DFT results

## reaction Mo(C6H6)2* → Mo(C6H6)* + C6H6* on Si-terminated tetragonal MoSi2(112) precovered with 1.2 C6H6 per nm², simulation cell of 1.65 nm² in the surface plane
optB88-vdW//rev-vdW-DF2 results
remark: the same calculation in rev-vdW-DF2 missed its lab check on clean surfaces' barriers; the path may rise further; any barrier to entering the layer is left out; only an estimate, as no saddle converged
ETS relative to the gas-phase reactant: -1.16 eV

## the reaction MoH2Cp2* → MoH2(cyclo[CCHCHCHCH])(Cp)* + H* on Mo(110) precovered with 10.3 CO per nm², 1.75 nm² cell
RPBE//rev-vdW-DF2 results
remark: the barrier may be far too high, as the path may not begin at the reactant's lowest pose; any barrier to entering the layer is left out
ETS relative to the gas-phase reactant: 3.14 eV

## reaction Ru(acac)2(CO)2* → Ru(acac)2(CO)* + CO* on Al-terminated RuAl(100) precovered with 1.9 acac per nm², 1.61 nm² cell, acac: acetylacetonate
rev-vdW-DF2 results
remark: this method missed its lab check on clean surfaces' barriers; any barrier to entering the layer is left out
ETS relative to the gas-phase reactant: -2.63 eV

## bond scission in Ru(CO)4* to give Ru(CO)3* and CO* on Ru(0001) with a pre-existing NH adlayer of density 7.9 nm⁻², simulation cell of 1.02 nm² in the surface plane
r2SCAN+rVV10//rev-vdW-DF2 results
remark: the same calculation in rev-vdW-DF2 missed its lab check on clean surfaces' barriers; the layer rearranges into a higher form than its reference, and a lower one may exist
ETS relative to the gas-phase reactant: -3.96 eV